Simulation summary

compound & space group & theory & result \\
\hline
rock-salt EuO & - & r2SCAN & mean surface energy of the equilibrium shape 0.68 J/m²; flatness of the equilibrium shape 1; elongation of the equilibrium shape 1; formation energy of a 5 nm particle -2.931 eV per atom \\
scandium zirconium antimonide ScZr$_2$Sb & I-4, #82 & r²SCAN+rVV10 & mean surface energy of the equilibrium shape 1.538 J/m²; share of the equilibrium shape on its main form of face 30 %; flatness of the equilibrium shape 1; elongation of the equilibrium shape 1.06; sphericity of the equilibrium shape 0.96; formation energy of a 5 nm particle -0.347 eV per atom \\